Crystal  Symmetry  System  Method  Average volume per atom [Å3/atom]
ZrHf2Nb2N5  R3m, no. 160  -  PBE  11.4
NbWSi4  Amm2, no. 38  +2.4% equibiaxial strain in (010)  r2SCAN  14.7
ordered SnS0.8Se0.2  Immm, no. 71  +1% equibiaxial strain in (001)  PBE  25.9
VWO5  I4mm  -  PBEsol  16.4